Ga<sub>2</sub>In<sub>5</sub>P<sub>7</sub> (P1, triclinic)
functional: mBEEF
calculated largest eigenvalue gap in the neighborhood of the Fermi level: 1.345 eV
calculated energy of the lowest unoccupied state relative to the highest occupied state: 1.345 eV

Co<sub>3</sub>Ta<sub>4</sub> (P6/mmm, hexagonal), neutral vacancy on the Ta sublattice (15-fold site), simulation box of 28 atoms
functional: r2SCAN
density of states N(E) averaged over approximately E<sub>F</sub> ± 0.4 eV: 0.950 states/eV per atom

Zr3CoNi2Al3, (10-10) film, about 12 Å thick (on the ordered crystal's own axes), with Pt for the outermost Ni
functional: LDA
E<sub>vac</sub> − E<sub>F</sub>: 4.13 eV

LiSr2AgO4 (P4/mmm), neutral Ag-on-Li antisite, 32-atom cell
functional: PBE0
remark: doubtful: the run may have ended in a false, metastable or unconverged electronic or spin state
calculated energy of the lowest unoccupied state relative to the highest occupied state: 0.000 eV
total spin moment m<sub>s</sub> of the cell: 0.000 μB
largest local spin magnetic moment μ<sub>spin</sub>: 0.202 μB

FeNiZn<sub>2</sub> (P4/mmm, tetragonal)
functional: PET-OMat-S (machine-learned potential)
stiffness matrix element C44: 93.10 GPa
Poisson's ratio (Voigt–Reuss–Hill average): 0.301
polycrystalline longitudinal sound velocity: 5.107 km s⁻¹
S-wave velocity of the polycrystalline material: 2.726 km s⁻¹
θ<sub>D</sub> from elastic constants: 392.1 K

InMgN<sub>2</sub>Ti<sub>4</sub> (P-6m2, hexagonal), P on the N site, substituted fraction x = 1/8
functional: r2SCAN
a: 3.108 angstrom
unit-cell parameter c: 14.33 angstrom
average distance from the dopant site to its 6 nearest neighbors: 2.291 angstrom
relative change in mean atomic volume: 3.370 %

PtPdNi6 (P4/mmm), Mn substituting for Pd, 1 in 4
functional: PBEsol
density of states N(E) averaged over approximately E<sub>F</sub> ± 0.4 eV: 1.473 states/eV per atom
DOS spin polarization near E<sub>F</sub>: -47.42 %
total spin moment m<sub>s</sub> of the cell: 21.31 μB
largest local spin magnetic moment μ<sub>spin</sub>: 3.207 μB

Fe7Co (Fmmm)
functional: EAM (force field)
G<sub>VRH</sub>: 27.58 GPa
VRH Young's modulus: 76.52 GPa
Poisson's ratio (Voigt–Reuss–Hill average): 0.387
polycrystalline longitudinal sound velocity: 4.336 km s⁻¹
S-wave velocity of the polycrystalline material: 1.860 km s⁻¹
θ<sub>D</sub> from elastic constants: 275.6 K